Calculated properties

Crystal	System	Method	Remark	Activation energy from the adsorbed state [eV]	Transition-state energy referenced to the reactants at infinite separation [eV]
H/Si(100)-(2×1) at one H per dimer atom	reaction Si-H* + butanal → Si-(butanal·H)*, 1.18 nm² surface unit cell	r2SCAN+rVV10	this method missed its lab check on barriers	1.09	0.75